DFT results

- hydroxylated m-ZrO₂(-111) at a bridging OH coverage of 4.5 nm⁻², surface Zr atom (bonded to 6 O, and to O of the adsorbate; 1.3 Å below the adsorbate-free surface's top heavy atom) beside intact adsorbed H2O, coverage 0.75 per nm²: HSE06 ΔSCF on r²SCAN+rVV10 geometries (remark: its lab check passed, but had no case like this; a bond of the surface opens; less sure for a transition metal in a compound) core-level Zr 3d5/2 binding-energy shift (relative to the substrate's own line) 0.36 eV